Compound & System & Functional & Remark & Energy of the final state with respect to the neutral dangling bond plus free H$_{2}$S [eV] \\
\hline
Si dangling-bond defect (nearest neighbors: two O, one Si) near the Si$_{0.75}$Ge$_{0.25}$(110)/SiO$_{2}$ interface with the Si$_{0.75}$Ge$_{0.25}$ epitaxially strained to Si & 1.4 Å into the amorphous SiO2 from interface 1, total charge 0, reaction: Si• + H2S → Si-SH + H & LC-ωPBE & one path at one site in one model; the bonds that change differ from those named; the released atom ends up bonded, not free; an end point may not be fully relaxed; not checked against measurements & -0.63 \\